Simulation summary

Calculations on ordered Si₀.₇₅Ge₀.₂₅ (space group Fmm2, No. 42) with Tersoff (force field) yield a max. Γ phonon freq. (computed cell) of 549.9 1/cm and a ΔE_mix vs. I4/mmm Si and I4/mmm Ge of 5.732 meV/atom.
Calculations on ordered Mg₀.₄Hg₀.₆Te₀.₅S₀.₃Se₀.₂ (space group C2, No. 5) with PET-OMAD-S+D3(BJ) (machine-learned potential) yield a max. Γ phonon freq. (computed cell) of 345.6 1/cm and a mixing energy relative to Mg₂Hg₃S₄Se and Mg₂Hg₃Te₄Se in the I4̄m2 structure of 26.66 meV/atom.
Calculations on Co2In3AgCu4 (space group Amm2) with MACE-MPA-0 (machine-learned potential) yield a max. Γ phonon freq. (computed cell) of 202.0 1/cm.
With SevenNet-0 (machine-learned potential), we obtain for Co₂Mo₄Nb₅Ti (space group I4mm, No. 107) a max. Γ phonon freq. (computed cell) of 213.1 1/cm and a mixing energy relative to Ti₃Mo₂Co and Nb₃Mo₂Co in the P4/mmm structure of -0.701 meV/atom.
Calculations on ordered Mg₀.₅Zn₁.₅Pt₃Si (space group R3m, No. 160) with PET-OMAD-S (machine-learned potential) yield a max. Γ phonon freq. (computed cell) of 507.8 1/cm.
With EAM (force field), we obtain for AlPd₃Ni₃Ta (space group Fmm2, No. 42) a max. Γ phonon freq. (computed cell) of 302.2 1/cm and a mixing energy relative to TaPd₆Al and TaNi₆Al in the P4/mmm structure of 46.90 meV/atom.
With PBEsol, we obtain for In3GaSb4 (space group Amm2) a max. Γ phonon freq. (computed cell) of 202.2 1/cm.
With MACE-MPA-0 (machine-learned potential), we obtain for MgCuP₂O₇ (space group C2/c, No. 15) a max. Γ phonon freq. (computed cell) of 1082 1/cm.
With PET-MAD-S 1.6 (machine-learned potential), we obtain for ordered KC₂N₂I₀.₅Br₀.₅ (space group C2/m, No. 12) a max. Γ phonon freq. (computed cell) of 2168 1/cm.
With PET-OMat-S (machine-learned potential), we obtain for NiMoNb₃Ti (space group I4/mmm, No. 139) a max. Γ phonon freq. (computed cell) of 254.4 1/cm.
With MACE-MPA-0 (machine-learned potential), we obtain for ordered Cs₂BaCl₂I₀.₅Br₁.₅ (space group Amm2, No. 38) a max. Γ phonon freq. (computed cell) of 239.9 1/cm.
Calculations on Ni₂Ru₅FeCo₈ (space group I4̄2m, No. 121) with SevenNet-l3i5 (machine-learned potential) yield a max. Γ phonon freq. (computed cell) of 302.8 1/cm and a mixing energy relative to Co₄Fe₃Ni and Co₄Ru₃Ni in the P4̄m2 structure of -3.541 meV/atom.